DFT results

Q: What does rev-vdW-DF2 give for HexSH adsorbed on Mo(110), with half a layer of O in threefold hollows (2×1) (coverage 0.89 per nm², intact) (remark: at best metastable, as a reacted form is lower in r2SCAN+rVV10)?
A: The shortest bond from adsorbate S to surface Mo is 2.44 Å.